First-principles data

| compound | space group | case | functional | result |
|---|---|---|---|---|
| Cs2PbZnBr6 | Pmm2, #25 | at p = 2 GPa | HSE06@PBE | theoretical energy gap 2.14 eV |
| Pt3Pb2TeS | R3m, #160 | (0001) in-plane biaxial strain of -0.75% | PBE | lattice parameter a 6.262 Å; lattice parameter c 14.62 Å; mass density 11.63 g/cm³; mean NN distance 2.569 Å; shortest Te nearest-neighbour distance 2.605 Å; longest center-to-vertex distance in the Te coordination polyhedron 2.605 Å |
| Re2S3Te | P3m1 | - | PBE+D3(BJ) | heat of formation -0.23 eV/atom |
| ZrBeSi | P6_3/mmc, #194 | (10-10) in-plane biaxial strain of +0.75% | PBEsol | E(ε) − E(0) 1.428 meV/atom; average in-plane stress (tensile positive) 2.251 GPa |